First-principles data

triclinic SiGeSe₄O₁₂ in P-1, No. 2 / optPBE-vdW / ΔH_mix relative to GeSe₂O₆ (P21/c) and SiSe₂O₆ (P21/c) 1.569 meV per atom